rhombohedral W7Co6 [#166], (10-11) face, 12.2 Å thick film / DFT (r2SCAN) / density of states within about 0.2 eV of the Fermi level: 0.936 states/eV per atom
PdSn4 [P4/nbm], (100) surface, 12.9 Å film / rev-vdW-DF2 / density of states within about 0.2 eV of the Fermi level: 0.527 states/eV per atom
monoclinic Ta5Mo3 [#12], (010) face, 6.4 Å thick film / r2SCAN+SOC / density of states within about 0.2 eV of the Fermi level: 1.054 states/eV per atom
tetragonal YRh2B2C [#139] / DFT (LDA) / density of states within about 0.2 eV of the Fermi level: 0.347 states/eV per atom